formula & symmetry & system & method & remark & result & expt. \\
\hline
Au$_{4}$BiSb & F$\bar{4}$3m & - & r2SCAN & - & main component V$_{zz}$ of the EFG tensor at Au -27.9 ×10²¹ V/m²; asymmetry parameter of the electric field gradient at Au 0.00; Au quadrupolar coupling magnitude 369 MHz; Au NQR frequency ν$_{NQR}$ (highest line) 185 MHz & - \\
BaCaMgSb2 & Cmc21 & - & r2SCAN + SOC & The undoped crystal's own electrons and holes change the coefficient by 10 μV/K or more up to 10¹⁸ per cm³ at 600 K and up to 10¹⁹ at 900 K, and the second set's often at heavier doping and lower temperature too. Those values hang on the gap, and on giving electrons and holes the same relaxation time. r2SCAN usually makes a gap too narrow. HSE06 gives these bands a gap of 0.63 eV & intrinsic thermopower at 300 K with a scattering rate proportional to the density of states 70 μV K⁻¹; intrinsic thermopower at 600 K with a scattering rate proportional to the density of states -18 μV K⁻¹; intrinsic thermopower at 900 K with a scattering rate proportional to the density of states -51 μV K⁻¹ & - \\
CdS & P6$_{3}$mc & - & r2SCAN+rVV10 & - & √⟨u_c²⟩ of Cd at 298 K 0.144 Å; √⟨u_c²⟩ of S at 298 K 0.128 Å; r.m.s. amplitude of thermal vibration of S transverse to the c-axis at T = 298 K 0.124 Å & - \\
Sr$_{3}$Y$_{2}$BiCu$_{3}$FeO$_{12}$ & Amm2 & - & r2SCAN & - & paramagnetic Curie temperature θ$_{p}$ 11 K & - \\
MnNi7As2 & I4/mmm & - & r2SCAN + SOC & - & MAE per unit volume -0.26 MJ/m³; magnetic anisotropy ΔE -0.20 meV per magnetic atom & - \\
Na3Co2PdO6 & C2 & - & r2SCAN+U & - & formation energy per atom -1.39 eV per atom & - \\
Aurivillius-phase Bi$_{2}$W$_{2}$O$_{9}$ & Pbcn & p-type carriers & r2SCAN + SOC & - & peak τ-scaled power factor σS²/τ at 600 K 19 ×10¹⁰ W/(m K² s); peak τ-scaled power factor σS²/τ at 900 K 22 ×10¹⁰ W/(m K² s) & - \\
YAuS$_{2}$ & R$\bar{3}$m & Cr substituting for Y (Cr$_{Y}$) & DD-RSH-CAM & - & (0/1-) CTL below the CBM 1.32 eV & - \\
Tb$_{3}$Cu$_{3}$Sb$_{4}$ & I$\bar{4}$3d & Gd substituting for Tb (Gd$_{Tb}$), at the allowed chemical potentials that minimize its formation energy & r2SCAN with HSE06 band edges & - & defect formation energy E^f for a mid-gap Fermi level -0.01 eV & - \\
half-Heusler VCoSn & - & - & HSE06 + SOC & - & n$_{i}$ at 600 K 2.3e+15 per cm³; n$_{i}$ at 900 K 3.4e+17 per cm³ & - \\
CdSe & P6$_{3}$mc & - & r2SCAN+rVV10 & - & rms atomic displacement of selenium per Cartesian direction at 0 K 0.047 Å & - \\
4H-Ge & P63/mmc & - & HSE06 + SOC & - & a-axis Seebeck coefficient α$_{a}$ (undoped, T = 300 K) -564 μV K⁻¹; a-axis Seebeck coefficient α$_{a}$ (undoped, T = 600 K) -364 μV K⁻¹; a-axis Seebeck coefficient α$_{a}$ (undoped, T = 900 K) -284 μV K⁻¹; c-axis Seebeck coefficient α$_{c}$ (undoped, T = 600 K) 15 μV K⁻¹; c-axis Seebeck coefficient α$_{c}$ (undoped, T = 900 K) -136 μV K⁻¹ & - \\
Cs$_{2}$BaPu$_{3}$O$_{12}$ & P$\bar{1}$ & - & r2SCAN & - & net spin magnetic moment including spin–orbit interaction 1.90 μB per formula unit & - \\
RhIr$_{2}$ & P$\bar{3}$m1 & - & r2SCAN & - & main component V$_{zz}$ of the EFG tensor at Rh -0.64 ×10²¹ V/m²; main component V$_{zz}$ of the EFG tensor at Ir 1.79 ×10²¹ V/m²; asymmetry parameter of the electric field gradient at Ir 0.00; Ir quadrupolar coupling magnitude 35.4 MHz; Ir NQR frequency ν$_{NQR}$ (highest line) 17.7 MHz & - \\
Zn$_{2}$In$_{2}$S$_{5}$ & P6$_{3}$mc & - & r2SCAN + SOC & The undoped crystal's own electrons and holes change the coefficient by 10 μV/K or more up to 10¹⁹ per cm³ at 600 K and up to 10¹⁹ at 900 K, and the second set's often at heavier doping and lower temperature too. Those values, of which some even have their sign reversed, hang on the gap, and on giving electrons and holes the same relaxation time. r2SCAN usually makes a gap too narrow. HSE06 gives these bands a gap of 0.85 eV & intrinsic electrical conductivity in the c direction divided by the relaxation time at 300 K 0.0011 ×10¹⁸ per Ω m s; intrinsic electrical conductivity in the c direction divided by the relaxation time at 600 K 0.094 ×10¹⁸ per Ω m s & - \\
CuAlSnSe$_{4}$ & I$\bar{4}$ & - & GW (G0W0 from r2SCAN) & - & theoretical E$_{g}$ 1.71 eV & CuAlSnSe4 (tetragonal): band gap 1.9 eV \\